{"formula": "α-quartz SiO2", "sg": "P3221", "case": "Y on Si's site, charge +1, spin 1, about C1 symmetry, nucleus: O with 2 Si at 1.61 Å, 5.17 Å from the atom with the most spin", "xc": "r2SCAN on HSE06 geometries", "remark": "a lower, rearranged state exists; in a test radical the isotropic part was over 25% off the all-electron value", "¹⁷O Fermi contact term [MHz]": -4.29, "b(¹⁷O) in A∥ = a + 2b [MHz]": -9.28}